Computed values

Compound  Symmetry  Method  Remark  E_form [eV per atom]
orthorhombic BaNb2O6  No. 55  DFT (LDA)  doubtful: it includes the strain energy of another functional's geometry  -3.28
hexagonal Hf6CuTe2  No. 189  MACE-MPA-0 (machine-learned potential)  -  -0.33
cubic KNa2P  No. 225  PET-OMat-S (machine-learned potential)  -  -0.27
tetragonal LuPd4  No. 87  hybrid DFT (HSE06)  doubtful: it includes the strain energy of another functional's geometry  -0.84
orthorhombic VGa2  No. 70  mBEEF  doubtful: it includes the strain energy of another functional's geometry  -0.10
Mo3Re2S10  Cm  BEEF-vdW  doubtful: it includes the strain energy of another functional's geometry  -0.65
tetragonal BaPd4Ge4  No. 87  hybrid DFT (HSE06)  doubtful: it includes the strain energy of another functional's geometry  -0.61
hexagonal Sc3Ga4Ge2  No. 189  N12  doubtful: it includes the strain energy of another functional's geometry  -0.63